Computed values

Within a collision-limit estimate on ωB97M(2)//PBE0-D3(BJ), the gas-phase reaction VCl3(OEt) → VCl3 + OEt (remark: not checked against measurements) is found to have a log10 of an upper bound on the high-pressure rate constant in s⁻¹ (200 °C) of -18.7, a log10 of an upper bound on the high-pressure rate constant in s⁻¹ (300 °C) of -12.0 and a log10 of an upper bound on the high-pressure rate constant in s⁻¹ (400 °C) of -7.3. the gas-phase reaction Si2H6 + NH3 → SiH3(NH2) + SiH4 was studied in r2SCAN-D4//PBE0-D3(BJ) (remark: not checked against measurements; the barrier from the reactants' complex may be much higher), where its activation enthalpy at 298 K (one step, from separated reactants) equals 150.4 kJ/mol. Within DD-PBE0 on HSE06 geometries, the point defect Cu_{Si} in sinoite (Si2N2O) (charge 0, spin 3/2, about C1 symmetry, nucleus: O with 1 Si at 1.60 Å and 1 Cu at 1.81 Å, 1.81 Å from the atom with the most spin) is found to have an isotropic ¹⁷O hyperfine coupling a of -18.6 MHz, an axial ¹⁷O hyperfine coupling b (A∥ = a + 2b) of 4.66 MHz, a quadrupole coupling eQVzz/h of ¹⁷O of -3.97 MHz and a net spin on the atom (in its Voronoi cell) of 0.148 electrons. dissociative electron ionisation of an isolated ZrF2(NH2) molecule giving neutral ZrF(NH2), F⁺ and 2 outgoing electrons was studied in B2GP-PLYP-D3(BJ)//ωB97X-D3(BJ) (remark: not checked against measurements; a ground state's spin is unsure), where its thermochemical threshold energy at 0 K equals 24.41 eV. Within DD-PBE0 on HSE06 geometries, the point defect Fe_{Si} in beta-Si3N4 (charge -1, spin 5/2, about Cs symmetry, nucleus: Si with 4 N at 1.68 to 1.74 Å, 3.07 Å from the atom with the most spin) (remark: the isotropic part lacks core polarization) is found to have an isotropic ²⁹Si hyperfine coupling a of -1.20 MHz and an axial ²⁹Si hyperfine coupling b (A∥ = a + 2b) of -0.50 MHz. Within rev-vdW-DF2, SiH4 on the bare tantalum (110) surface (coverage 0.81 per nm², reacted: split into SiH (on Ta) and 3 × H (on Ta), 3 Si-H bonds opened) is found to have a shortest bond from adsorbate Si to surface Ta of 2.54 Å. Within RPBE//rev-vdW-DF2, the reaction Ru(dmbd)* → Ru* + dmbd* on Ru(0001) (dmbd: 2,3-dimethylbutadiene) (remark: DFT didn't follow the whole path) is found to have an activation barrier from the adsorbed reactant of 1.56 eV. the gas-phase reaction V(OEt)4 + H2O → V(OH)(OEt)3 + EtOH was studied in ωB97M(2)//PBE0-D3(BJ) (remark: not checked against measurements; the saddle lies below the separated products; the barrier from the reactants' complex may be much higher), where its activation enthalpy at 298 K (one step, from separated reactants) equals 15.7 kJ/mol. S interstitial migration in m-HfO2 (path: the lowest for long-range travel within one plane, charge +2) was studied in r2SCAN (remark: a rival form or path lies close; not checked against measurements), where its migration barrier at a hydrostatic volume change of -1.5% equals 2.709 eV, its migration barrier at a hydrostatic volume change of +1.5% equals 2.305 eV, its migration barrier at -2% biaxial strain in the (001) plane equals 2.165 eV, its migration barrier at +2% biaxial strain in the (001) plane equals 2.533 eV, its migration barrier at -1% strain under uniaxial stress along [100] equals 2.561 eV and its migration barrier at +1% strain under uniaxial stress along [100] equals 2.437 eV. A C atom (in a molecule with no bond to the surface; bonded to 2 H, C and Ga; one of 3 alike) of intact adsorbed GaEt3 on amorphous SiO2 with 4.1 Si-CH3 groups/nm² (0.69 nm⁻² coverage) was studied in r2SCAN ΔSCF on r2SCAN+rVV10 geometries (remark: not checked against measurements; one small patch, and a learned potential made the glass), where its core-level C 1s binding-energy shift (relative to C bonded to 2 H, C and Ga in gaseous GaEt3) equals -1.37 eV, its initial-state part of the C 1s shift (relative to C bonded to 2 H, C and Ga in gaseous GaEt3) equals -0.66 eV and its final-state (screening) part of the C 1s shift (relative to C bonded to 2 H, C and Ga in gaseous GaEt3) equals -0.71 eV. Within B2GP-PLYP-D3(BJ)//ωB97X-D3(BJ), the gas-phase dissociative electron attachment e⁻ + WEtF5 → WF5⁻ + C2H5 (remark: not checked against measurements) is found to have a thermochemical threshold energy at 0 K of -0.29 eV. Within r2SCAN+rVV10, MoO2Cl2 adsorbed on a full inhibitor layer of acetic acid (bound by AcOH + OH* → C2H3O2* + H2O; 5.7 per nm²), less one molecule per cell, on native oxide of Co metal (wurtzite CoO(0001) model, 5.7 bridging OH groups per nm²) (simulation cell cross-section 1.40 nm²) (remark: not checked against measurements; includes a rearrangement of the surface) is found to have a molecular adsorption energy (negative if bound) of -1.85 eV. Within ωB97M-V//ωB97X-D3(BJ), the gas-phase dissociation SiCl2(thf)⁺ → SiCl(thf) + Cl⁺ (thf: tetrahydrofuran) (remark: not checked against measurements) is found to have a dissociation energy at 0 K of 10.04 eV. Au6 cluster adsorbed on monolayer WS2 (without surface reaction) was studied in RPA@PBEsol//r2SCAN+rVV10 (remark: the flat form isn't level; not checked against measurements; its convergence wasn't tested), where its energy of the heaped or upright form less the flat-lying form equals -0.13 eV. Within HSE06 on r2SCAN geometries, heavily doped InGaZnO4 (R3m) in which 3.1×10²¹ antimony atoms per cm³ replace 25% of the zinc atoms (host crystal with unmixed Ga and Zn layers at its undoped r2SCAN lattice constants, regularly spaced neutral dopants on sites with mirror symmetry only, without spin-orbit effects) (remark: not checked against measurements) is found to have a spectral weight kept by the unfolded band (at the Fermi surface) of 65 %, a share of the band on Sb (at the Fermi surface) of 12 % and a share of the band on the replaced atom before doping (at the Fermi surface) of 2.0 %. Within optB88-vdW//rev-vdW-DF2, SiF_ads → F_ads + Si_ads on the (111) surface of molybdenum (remark: not checked against measurements) is found to have a reaction energy (each species adsorbed separately) of -0.50 eV.